DFT results

orthorhombic Hg2MgSe3 in Imm2, no. 44 was studied in AMSET without the carriers' screening of phonons (r2SCAN's bands fitted to HSE06's, with spin-orbit coupling), where its fraction of electron scattering due to polar phonons in the pure crystal at 900 K equals 97 %, its n-type power factor anisotropy at 900 K (AMSET, best-axis peak over worst-axis value at the same doping) equals 1.1, its maximum n-type power factor along the best axis at 900 K (AMSET) equals 3.8 μW/(cm K²), its electrical conductivity σ calculated with AMSET for 10¹⁹ cm⁻³ electron doping at 900 K equals 121 S/cm and its electron mobility at n = 10¹⁹ cm⁻³ and 900 K (AMSET) equals 76 cm² V⁻¹ s⁻¹.
Within AMSET without the carriers' screening of phonons (r2SCAN's bands fitted to HSE06's, with spin-orbit coupling), triclinic SnZnF4 in P-1, no. 2 is found to have a fraction of electron scattering due to polar phonons in the pure crystal at 900 K of 99 %, an n-type power factor anisotropy at 900 K (AMSET, best-axis peak over worst-axis value at the same doping) of 2.5, a maximum n-type power factor along the best axis at 900 K (AMSET) of 3.0 μW/(cm K²), an electrical conductivity σ calculated with AMSET for 10¹⁹ cm⁻³ electron doping at 900 K of 3 S/cm and an electron mobility at n = 10¹⁹ cm⁻³ and 900 K (AMSET) of 2 cm² V⁻¹ s⁻¹.
rhombohedral ULa6O12 in R-3, no. 148 was studied in AMSET without the carriers' screening of phonons (r2SCAN's bands fitted to HSE06's, with spin-orbit coupling), where its fraction of electron scattering due to polar phonons in the pure crystal at 900 K equals 0.00 %, its n-type power factor anisotropy at 900 K (AMSET, best-axis peak over worst-axis value at the same doping) equals 1.4, its maximum n-type power factor along the best axis at 900 K (AMSET) equals 0.0 μW/(cm K²), its electrical conductivity σ calculated with AMSET for 10¹⁹ cm⁻³ electron doping at 900 K equals 0.00 S/cm and its electron mobility at n = 10¹⁹ cm⁻³ and 900 K (AMSET) equals 0.0 cm² V⁻¹ s⁻¹.
rhombohedral PbGeO3 in R-3, no. 148 was studied in AMSET without the carriers' screening of phonons (r2SCAN's bands fitted to HSE06's, with spin-orbit coupling), where its fraction of electron scattering due to polar phonons in the pure crystal at 900 K equals 90 %, its n-type power factor anisotropy at 900 K (AMSET, best-axis peak over worst-axis value at the same doping) equals 2.8, its maximum n-type power factor along the best axis at 900 K (AMSET) equals 7.8 μW/(cm K²), its electrical conductivity σ calculated with AMSET for 10¹⁹ cm⁻³ electron doping at 900 K equals 4 S/cm and its electron mobility at n = 10¹⁹ cm⁻³ and 900 K (AMSET) equals 2 cm² V⁻¹ s⁻¹.
WTeSe in P-3m1 was studied in AMSET without the carriers' screening of phonons (r2SCAN's bands fitted to HSE06's, with spin-orbit coupling), where its fraction of electron scattering due to polar phonons in the pure crystal at 900 K equals 60 %, its n-type power factor anisotropy at 900 K (AMSET, best-axis peak over worst-axis value at the same doping) equals 2.8, its maximum n-type power factor along the best axis at 900 K (AMSET) equals 107.8 μW/(cm K²), its electrical conductivity σ calculated with AMSET for 10¹⁹ cm⁻³ electron doping at 900 K equals 73 S/cm and its electron mobility at n = 10¹⁹ cm⁻³ and 900 K (AMSET) equals 45 cm² V⁻¹ s⁻¹.
rhombohedral Pt2KSe3 in R-3m, no. 166 was studied in AMSET without the carriers' screening of phonons (r2SCAN's bands fitted to HSE06's, with spin-orbit coupling), where its fraction of electron scattering due to polar phonons in the pure crystal at 900 K equals 92 %, its n-type power factor anisotropy at 900 K (AMSET, best-axis peak over worst-axis value at the same doping) equals 2.0, its maximum n-type power factor along the best axis at 900 K (AMSET) equals 23.1 μW/(cm K²), its electrical conductivity σ calculated with AMSET for 10¹⁹ cm⁻³ electron doping at 900 K equals 43 S/cm and its electron mobility at n = 10¹⁹ cm⁻³ and 900 K (AMSET) equals 27 cm² V⁻¹ s⁻¹.
Within AMSET without the carriers' screening of phonons (r2SCAN's bands fitted to HSE06's, with spin-orbit coupling), SrCa(O2)2 in C2 is found to have a fraction of electron scattering due to polar phonons in the pure crystal at 900 K of 98 %, an n-type power factor anisotropy at 900 K (AMSET, best-axis peak over worst-axis value at the same doping) of 6.5, a maximum n-type power factor along the best axis at 900 K (AMSET) of 7.6 μW/(cm K²), an electrical conductivity σ calculated with AMSET for 10¹⁹ cm⁻³ electron doping at 900 K of 2 S/cm and an electron mobility at n = 10¹⁹ cm⁻³ and 900 K (AMSET) of 1 cm² V⁻¹ s⁻¹.
triclinic InZn3AgS5 in P1, no. 1 was studied in AMSET without the carriers' screening of phonons (r2SCAN's bands fitted to HSE06's, with spin-orbit coupling), where its fraction of electron scattering due to polar phonons in the pure crystal at 900 K equals 95 %, its n-type power factor anisotropy at 900 K (AMSET, best-axis peak over worst-axis value at the same doping) equals 1.2, its maximum n-type power factor along the best axis at 900 K (AMSET) equals 4.8 μW/(cm K²), its electrical conductivity σ calculated with AMSET for 10¹⁹ cm⁻³ electron doping at 900 K equals 61 S/cm and its electron mobility at n = 10¹⁹ cm⁻³ and 900 K (AMSET) equals 38 cm² V⁻¹ s⁻¹.
Within AMSET without the carriers' screening of phonons (r2SCAN's bands fitted to HSE06's, with spin-orbit coupling), HgSiN2 in Pna21 is found to have a fraction of electron scattering due to polar phonons in the pure crystal at 900 K of 99 %, an n-type power factor anisotropy at 900 K (AMSET, best-axis peak over worst-axis value at the same doping) of 1.7, a maximum n-type power factor along the best axis at 900 K (AMSET) of 4.7 μW/(cm K²), an electrical conductivity σ calculated with AMSET for 10¹⁹ cm⁻³ electron doping at 900 K of 26 S/cm and an electron mobility at n = 10¹⁹ cm⁻³ and 900 K (AMSET) of 16 cm² V⁻¹ s⁻¹.
CsAgCl4 in C2/c was studied in AMSET without the carriers' screening of phonons (r2SCAN's bands fitted to HSE06's, with spin-orbit coupling), where its fraction of electron scattering due to polar phonons in the pure crystal at 900 K equals 96 %, its n-type power factor anisotropy at 900 K (AMSET, best-axis peak over worst-axis value at the same doping) equals 5.7, its maximum n-type power factor along the best axis at 900 K (AMSET) equals 1.5 μW/(cm K²), its electrical conductivity σ calculated with AMSET for 10¹⁹ cm⁻³ electron doping at 900 K equals 0.00 S/cm and its electron mobility at n = 10¹⁹ cm⁻³ and 900 K (AMSET) equals 0.0 cm² V⁻¹ s⁻¹.
Within AMSET without the carriers' screening of phonons (r2SCAN's bands fitted to HSE06's, with spin-orbit coupling), BaIn4Se7 in Pmn21 is found to have a fraction of electron scattering due to polar phonons in the pure crystal at 900 K of 96 %, an n-type power factor anisotropy at 900 K (AMSET, best-axis peak over worst-axis value at the same doping) of 3.0, a maximum n-type power factor along the best axis at 900 K (AMSET) of 4.8 μW/(cm K²), an electrical conductivity σ calculated with AMSET for 10¹⁹ cm⁻³ electron doping at 900 K of 33 S/cm and an electron mobility at n = 10¹⁹ cm⁻³ and 900 K (AMSET) of 20 cm² V⁻¹ s⁻¹.
Within AMSET without the carriers' screening of phonons (r2SCAN's bands fitted to HSE06's, with spin-orbit coupling), Y3CuSnSe7 in P63 is found to have a fraction of electron scattering due to polar phonons in the pure crystal at 900 K of 87 %, an n-type power factor anisotropy at 900 K (AMSET, best-axis peak over worst-axis value at the same doping) of 11.2, a maximum n-type power factor along the best axis at 900 K (AMSET) of 16.3 μW/(cm K²), an electrical conductivity σ calculated with AMSET for 10¹⁹ cm⁻³ electron doping at 900 K of 10 S/cm and an electron mobility at n = 10¹⁹ cm⁻³ and 900 K (AMSET) of 6 cm² V⁻¹ s⁻¹.